{"formula": "surface-fluorinated rutile-type SnO₂(110) with an areal F density of 9.3 nm⁻²", "case": "reaction Sn(CH3)3* + F* + CH4(g) → Sn(CH3)4* + HF(g) at a top Sn atom (originally bonded to 5 O and 1 F), A = 1.29 nm² per surface cell", "xc": "RPBE//r2SCAN+rVV10", "remark": "not checked against measurements; a state may be metastable; sensitive to the slab's thickness; the last uptake includes an O atom's return to its site", "ΔE_uptake of the ligand [eV]": 2.28}
{"formula": "fluorinated (101̄0)-oriented wurtzite ZnO, fluorine areal density 11.9×10¹⁴ cm⁻²", "case": "reaction Zn* + F* + CH4(g) → Zn(CH3)* + HF(g) at a top Zn atom (originally bonded to 4 F and 1 O), A = 1.34 nm² per surface cell", "xc": "HSE06-D3(BJ)//r2SCAN+rVV10", "remark": "not checked against measurements; the surface is metastable, as it has a lower form", "ΔE_uptake of the ligand [eV]": 1.44}
{"formula": "5-fold site of α-AlF₃(011̄2)", "case": "reaction Al(CH3)* + F* + Al(CH3)3(g) → Al(CH3)2* + AlF(CH3)2(g) at a top Al atom (originally bonded to 5 F), A = 1.92 nm² per surface cell", "xc": "ωB97M-V//r2SCAN+rVV10", "remark": "not checked against measurements; a state may be metastable", "ΔE_uptake of the ligand [eV]": 1.03}
{"formula": "MgO (100) surface, no adsorbates", "case": "reaction Mg* + H(Me2amd)(g) → Mg(Me2amd)* + H* (on O) (Me2amd = N,N'-dimethylacetamidinate) at a top Mg atom (originally bonded to 5 O), A = 1.41 nm² per surface cell", "xc": "rev-vdW-DF2//r2SCAN+rVV10", "remark": "not checked against measurements; a state may be metastable", "ΔE_uptake of the ligand [eV]": -0.69}